When a slab model of the (10-11) surface of hafnium diboride (HfB2) (t ≈ 15 Å, outermost Hf atoms replaced with Zr) is calculated with hybrid DFT (HSE06), the computed band gap is 0.0 eV. When Zn substituting for Ga (site 2 of 4) in Ga4Al4TeSe7 (P3m1) (1 in 16) is calculated with rVV10, the substitution energy is 0.7 eV. We ran r2SCAN+D4+SOC on the Al2BP2As (100) surface (I-4m2, No. 119) (9.1 Å thick film) and found that its ionization potential is 5.1 eV. When a neutral vacancy on the calcium sublattice in CTAS (Ca3Al3Si2TaO14) (46-atom supercell) is calculated with AM05, the net spin moment of the cell is 1.996 μB and the largest spin moment on one atom is 0.365 μB. We ran HSEsol on the Ti4CoBi2 (101) surface (I4/mcm, No. 140) (6.5 Å thick film) and found that its work function is 3.7 eV. We ran hybrid DFT (HSE06) on the ordered In0.5Al0.5S (010) surface (Ima2, No. 46) (4.5 Å thick film) and found that its computed band gap is 2.6 eV. When Fe2BiSbO8 (Immm, No. 71) is calculated with DFT (PBEsol) (remark: not the ground state; doubtful), the volume is 11 Å³/atom. We ran r2SCAN+D3(BJ) on Hf3TiS2Se6 (P3m1) and found that its computed widest gap near the Fermi level is 0.268 eV and its computed gap between filled and empty levels is 0.268 eV. When a neutral Ge-on-Pd antisite in Pt2PdGe (Fmmm) (32-atom cell) is calculated with v2-sregTM, the density of states within about 0.4 eV of the Fermi level is 0.412 states/eV per atom. We ran MACE-MPA-0 (machine-learned potential) on VMoSi (P-62m, No. 189) and found that its shear modulus (Hill average) is 77.03 GPa, its Young's modulus (Hill average) is 204.0 GPa, its elastic constant C11 is 323.9 GPa, its elastic constant C12 is 175.3 GPa, its elastic constant C13 is 117.0 GPa and its elastic constant C33 is 287.4 GPa. When a slab model of the (0001) surface of RuIr2Co2 (~10 Å thick, indexed on the ordered crystal's axes) is calculated with DFT-LDA, the computed band gap is 0.0 eV. When neutral interstitial carbon in Ca4AuAg2 (R-3m, No. 166) (28-atom supercell) is calculated with vdW-DF3-opt2, the density of states within about 0.4 eV of the Fermi level is 0.633 states/eV per atom.